Within r²SCAN+D4, HfMoO$_4$(TeO$_3$) (No. 143) (remark: without LO-TO splitting) is found to have a top zone-centre optical mode of 993 cm⁻¹.
Within PBE, MgTi$_2$B$_6$ (No. 166) is found to have a theoretical E$_g$ of 0.00 eV.
Ce$_2$Mn$_2$Fe$_{15}$ (No. 166) was studied in PBE, where its theoretical density equals 8.10 g cm⁻³, its energy relative to competing phases equals 44 meV/atom, its cohesive energy equals 4.73 eV atom⁻¹ and its electronic density of states at the Fermi level N(E$_F$) equals 1.25 per eV per atom.
Within r²SCAN+U, FeOsO4 (P21212) is found to have a theoretical density of 8.16 g cm⁻³.
Ce$_2$Co$_3$Si$_5$ (No. 72) was studied in r²SCAN (remark: the magnetic order is undecided), where its maximum local magnetic moment equals 0.79 μB, its saturation magnetic polarisation J$_s$ equals 0.00 T, its absolute value of the spin polarization at E$_F$ equals 0.0 % and its energetic preference for ferromagnetism over the lowest-lying alternative ordering equals 0.0 meV per magnetic atom.
Within r²SCAN+D4, Bi$_2$HgO$_2$S$_2$ (No. 12) is found to have an atomic volume of 20.7 Å³ per atom.
Li$_2$CdGeO$_4$ (No. 121) was studied in r²SCANh, where its theoretical E$_g$ equals 3.75 eV.
Within PBE, half-Heusler TiNiSi is found to have a formation energy from the elements of -0.77 eV atom⁻¹.